Calculated properties

ωB97X-D3(BJ) run on gaseous VCpF⁺, triplet, cation of: (cyclopentadienyl)fluorovanadium finished: V-C distance (center to ligand) = 2.219 Å, V-F distance = 1.711 Å, Cp-V-F angle = 180 degrees